[r²SCAN] Pa2ZnSi3 in P-6m2: Pa 6d orbital occupancy per atom = 3.4, occupied Pa 6d band centre relative to EF = -3.13 eV, Pa 5f orbital occupancy per atom = 1.7, occupied Pa 5f band centre relative to EF = -0.95 eV, Zn 3d orbital occupancy per atom = 9.9, occupied Zn 3d band centre relative to EF = -8.02 eV